DFT results

formula & symmetry & system & theory & remark & result \\
\hline
USn3 & Pm-3m & (111) surface, 7.9 Å film & r2SCAN+SOC & not the ground state & largest local magnetic moment (spin contribution) 2.393 μB; maximum on-site orbital magnetic moment (absolute value) 1.403 μB \\
monoclinic Ga$_{2}$Al$_{2}$Mn$_{3}$YO$_{12}$ & C2/m & - & DFT (PBEsol) & not the ground state & longitudinal wave velocity of the polycrystalline aggregate 8.188 km/s; shear sound speed (polycrystalline) 4.564 km/s; Debye temperature Θ$_{D}$ from the average sound velocity 713.2 K \\